[r2SCAN] Na2Mn3PdO6 in P-1: magnetic moment = 0.91 μ_B/atom
[LDA] O4TaTi in P-421m, No. 113, under biaxial strain of -0.75% in the (001) plane: magnetic moment = 0.15 μ_B/atom